Calculated properties

Ir_Ge in rutile GeO2 (site fraction 1/8) was studied in mBEEF (remark: doubtful: it includes the strain energy of another functional's geometry), where its substitution energy E_sub equals 3.62 eV.